crystal  symmetry  case  functional  remark  result
a-GaZnO (Ga:Zn = 5:1)  -  O atom (bonded to 2 Ga and 1 Zn; 2.68 Å from the defect) at an O vacancy holding one H (charge +1; as H on metal; the missing O was bonded to 2 Ga and 1 Zn; nearest metals Ga at 1.7 Å, Zn at 2.0 Å, Ga at 2.5 Å, Ga at 2.8 Å and Ga at 3.2 Å)  LAK on r2SCAN geometries  such values missed their lab check; a learned potential made the glass  C_Q (e²qQ/h) of ¹⁷O 5.37 MHz
gaseous Mo(NCMe)  -  name: (acetonitrile)molybdenum  G0W0@ωB97X-D3(BJ)//ωB97X-D3(BJ)  not checked against measurements  binding energy of the occupied level numbered 1 from the HOMO, degenerate sets counted once 7.2 eV; binding energy of the occupied level numbered 2 from the HOMO, degenerate sets counted once 7.2 eV; binding energy of the occupied level numbered 3 from the HOMO, degenerate sets counted once 7.4 eV; binding energy of the occupied level numbered 4 from the HOMO, degenerate sets counted once 8.0 eV; binding energy of the occupied level numbered 5 from the HOMO, degenerate sets counted once 8.3 eV; binding energy of the occupied level numbered 6 from the HOMO, degenerate sets counted once 11.2 eV
bare monoclinic HfO2(-111)  -  band of the antisymmetric Mo-Cl stretch of Cl bonded to Hf and Mo (mixed with the skeletal bend at Mo bonded to four Cl and two O; one mode per cell) at the reacting site after the step MoCl5 → MoCl4* + Cl*, 1.3 nm² cell  rev-vdW-DF2  not checked against measurements; the product may have lower forms; less sure, as it couples to atoms that were held  IR intensity per cell with the field normal to the surface 0.2 km/mol
RhAl  Pm-3m  Sn on Rh's site, rich limits set by the pure elements or spontaneous vacancies, ignoring other compounds  DFT (r2SCAN)  not checked against measurements; may not be converged with the cell's size  dissolution energy of Sn from bulk Sn (Rh-rich) 4.92 eV; dissolution energy of Sn from bulk Sn (Al-rich) 3.14 eV